r2SCAN run on monoclinic SbNi7O12 in Cm finished: magnetic moment per atom = 0.41 μ_B/atom
HSE06 run on trigonal TiMn2Te6 in P-3m1 finished: theoretical electronic band gap = 0.00 eV